Simulation summary

vdW-DF-cx run on tetragonal MgSnN₂ (I4̄2d) finished: electron band mass = 0.13 mₑ
DFT-PBE run on tetragonal Cs₃RbPt₂Cl₁₂ (P4̄m2), +4.5% [001]/[100] shear strain (remark: doubtful) finished: electron band mass = 1.00 mₑ